Calculated properties

We ran PBEsol+U on infinite-layer LaNiO2 and found that its D(E) averaged from about 0.2 eV below to about 0.2 eV above EF is 0.108 states/eV per atom, its spin polarisation of the electronic states near the Fermi level is 51.79 % and its largest local magnetic moment (spin contribution) is 0.953 μB.